| crystal | system | theory | remark | result |
|---|---|---|---|---|
| bare (110) face of tungsten | reaction MoCl5 → MoCl4* + Cl* at a full inhibitor layer of phenol (bound by phenol → C6H5O* + ½ H2; 2.7 per nm²), 1.48 nm² cell | r2SCAN+rVV10 | the inhibitors move aside, over an unknown barrier | d_TS(Mo–Cl), reacting atoms 3.54 Å; d_TS(Mo–W), reacting atoms 2.63 Å; d_TS(Cl–W), reacting atoms 2.62 Å |
| bare (10-10) face of ruthenium | reaction MoO2Cl2 → MoO2Cl* + Cl* at a full inhibitor layer of aniline (bound by aniline → C6H6N* + ½ H2; 3.3 per nm²), 0.92 nm² cell | r2SCAN+rVV10 | an unconfirmed saddle; r2SCAN+rVV10's magnetism here may be an artefact; the inhibitors move aside, over an unknown barrier | d_TS(Mo–Cl), reacting atoms 3.33 Å; d_TS(Mo–Ru), reacting atoms 3.74 Å; d_TS(Cl–Ru), reacting atoms 2.36 Å |